[r²SCAN] Pd5AlGe (P4/mmm), (100) surface: adsorption energy of whole H2S in r2SCAN = -0.75 eV
[r2SCAN+rVV10] rhombohedral CLa₂ (R3̄m, #166), (0001) surface: work function = 3.51 eV
[r²SCAN] tetragonal MoSc₂ (P4/nmm, #129): density = 4.81 g/cm³, energy above competing phases = 45 meV/atom, cohesive energy = 4.51 eV/atom, states at Fermi level = 0.76 per eV per atom
[r²SCAN] monoclinic Fe₂O₅Ti (C2/c, #15), (311̄) surface: surface energy = 1.17 J/m2
[RPBE] orthorhombic FeNi₄ (Cmmm, #65), (151) surface: adsorption energy of H by RPBE = -0.43 eV, adsorption energy of OH by RPBE = -0.14 eV, adsorption energy of H less that of OH by RPBE = -0.30 eV
[r2SCAN+rVV10, for its lowest face] Tb10In3Sb3 (P-62m): surface energy = 1.06 J/m², work function = 3.09 eV
[r²SCAN] orthorhombic AlInMgO₄ (Cmcm, #63), (112) surface: surface energy = 1.16 J/m2
[r2SCAN+rVV10] triclinic Nb₂Ni₅Te₆ (P1̄, #2): bulk modulus = 57 GPa